Computed values

When the ligand transfer F* + Al(CH3)3 → CH3* + AlF(CH3)2, which hands CH3 to a top Zn atom (originally bonded to 4 F and 1 O) on fluorine-passivated wurtzite ZnO(10-10) with 11.9 fluorine atoms per nm² (1.34 nm² surface cell) is calculated with r²SCAN+rVV10 (remark: the surface is metastable, as it has a lower form), the length of the newly formed C-Zn bond in the product is 1.95 angstrom.